compound	system	theory	remark	NQCC C_Q for ¹⁷O [MHz]
amorphous Ga2O3 (a-Ga2O3)	O atom (bonded to 3 Ga; 3.98 Å from the defect) at an O vacancy (charge +2; the missing O was bonded to 3 Ga; nearest metals Ga at 2.2 Å, Ga at 2.3 Å, Ga at 2.7 Å, Ga at 3.3 Å and Ga at 3.8 Å)	LAK on r2SCAN geometries	such values missed their lab check; a learned potential made the glass	3.87